crystal  system  theory  remark  result
substitutional Cl at the O site in amorphous InGaZnO4  in place of O that had bonds to Zn (1.97 Å), Ga (2.01 Å) and In (2.11 and 2.54 Å), n-type limit (EF at CBM), ½Cl2 and ½O2 reservoirs  DD-PBE0  a learned potential made the glass; not checked against measurements; one site in one model  ΔEf (charge +1) 1.96 eV
otherwise H-covered Si(110)  band of the rock of SiH2 bonded to Cl and Ge (one mode per cell) at the reacting site after the step SiH2Cl2(g) → SiH2Cl* + Cl* (at two bonded surface atoms (bare Ge and bare Ge)), 1.3 nm² cell  r2SCAN+rVV10  the product may have lower forms  harmonic frequency 488 cm⁻¹; harmonic frequency of the deuterated isotopologue (D replacing H) 372 cm⁻¹